DFT results

MACE-MPA-0 (machine-learned potential) predicts that Mg4ZnO5 in I4/m has an atomic volume of 10 Å^3/atom.